Computed values

formula, space group, theory, distance to the next valence band of its spin [eV]
CeInTe2, R-3m, r2SCAN+rVV10, 0.38